DFT results

PBEsol ΔSCF on r2SCAN+rVV10 geometries run on SiO2(101) (α-cristobalite, single SiOH: 4.9 nm⁻²), C atom (in C6H15HfO3; bonded to 3 H and C; one of 3 alike) of the adsorbed product of the step O-H* + Hf(OEt)4 → O-Hf(OEt)3* + EtOH, surface coverage 0.61 nm⁻² (remark: not checked against measurements; the product may have lower forms) finished: core-level C 1s binding-energy shift (relative to C bonded to 3 H and C in gaseous Hf(OEt)4) = -0.38 eV
r2SCAN on HSE06 geometries run on AlN, Al antisite on the N site (Al_N), charge +1, spin 3/2, about C3v symmetry, nucleus: N with 4 Al at 1.85 to 1.90 Å, 3.46 Å from the atom with the most spin, mean of 3 alike (remark: in a test radical the isotropic part was over 25% off the all-electron value) finished: isotropic ¹⁴N hyperfine coupling a = 3.49 MHz, axial ¹⁴N hyperfine coupling b (A∥ = a + 2b) = 0.68 MHz